Simulation summary

According to HISS, Mg on Al's site next to a vacancy of Al in wurtzite AlN (space group P63mc) (net spin 2 μB at charge 0 and 3 μB at charge -1) (remark: the spin is unsure; may be a broken-symmetry spin state; such values missed their lab check) has a reorganisation energy λ for q = 0, starting at the q = -1 equilibrium geometry of 0.84 eV, a dimensionless Huang–Rhys coupling constant S for the defect relaxing in charge state 0 from its charge -1 geometry of 13, an effective vibrational quantum ħΩ at charge 0 along the generalized coordinate Q between charge states 0 and -1 of 57 meV, a reorganisation energy λ for q = -1, starting at the q = 0 equilibrium geometry of 0.63 eV, a dimensionless Huang–Rhys coupling constant S for the defect relaxing in charge state -1 from its charge 0 geometry of 9.5 and an effective vibrational quantum ħΩ at charge -1 along the generalized coordinate Q between charge states 0 and -1 of 56 meV.

At the G0W0@ωB97X-D3(BJ)//ωB97X-D3(BJ) level, gaseous SbEt2 (name: diethylantimony) (remark: not checked against measurements) shows an electron binding energy of occupied level 1, numbered downward from the highest with degenerate levels taken together of 7.6 eV, an electron binding energy of occupied level 2, numbered downward from the highest with degenerate levels taken together of 8.8 eV, an electron binding energy of occupied level 3, numbered downward from the highest with degenerate levels taken together of 9.1 eV, an electron binding energy of occupied level 4, numbered downward from the highest with degenerate levels taken together of 10.1 eV, an electron binding energy of occupied level 5, numbered downward from the highest with degenerate levels taken together of 12.7 eV and an electron binding energy of occupied level 6, numbered downward from the highest with degenerate levels taken together of 13.1 eV.